First-principles data

HISS + one-dimensional multiphonon theory with HSE06 coupling gives an interstitial H atom in beta-Si3N4 (net magnetization 1 μB (q = 0), 0 μB (q = -1), metastable geometry for q = 0) (remark: one charge is never the lowest (negative U); from an extrapolated curve; near or past the s-wave limit, so it only shows fast capture; such values missed their lab check badly, and real capture can be far faster) a hole-capture cross section of the -1 charge state at room temperature, direct multiphonon process of 7e-14 cm².